DFT results

Formula & Space group & Method & Result \\
\hline
La$_{3}$B$_{2}$N$_{4}$ & Immm & r2SCAN & vibrational free energy at 50 K 75 meV per atom; vibrational free energy at 100 K 73 meV per atom; vibrational free energy at 200 K 63 meV per atom; vibrational free energy at 298 K 46 meV per atom; vibrational free energy at 600 K -40 meV per atom; vibrational free energy at 1000 K -209 meV per atom \\
Mn$_{2}$Ba$_{2}$OSe$_{2}$F$_{2}$ & I4/mmm & r2SCAN and HSE06 & electronic part of the relative permittivity (ε$_{el}$) 4.59; ionic part of the relative permittivity 13.5; index of refraction 2.14; birefringence 0.204; reflectance R (hν < E$_{g}$) 0.132; high-frequency polarizability α$_{∞}$ 23.3 Å³ per formula unit \\
CdMg$_{5}$O$_{6}$ & C2/m & r2SCAN & mean Mg on-site force constant 166 N/m; mean Cd on-site force constant 212 N/m; mean O on-site force constant 177 N/m \\
MoF4 & P1 & r2SCAN+U+rVV10 and HSE06 & longitudinal piezoelectric e constant maximised over direction 0.17 C m⁻²; magnitude of the hydrostatic piezoelectric strain constant 4.2 pC/N; highest thickness coupling coefficient k_t² 2.5 %; square of the largest thickness-shear coupling factor k 2.0 %; highest e$_{31}$,f under substrate clamping 0.14 C m⁻²; max. energy harvesting FoM 0.65 GPa \\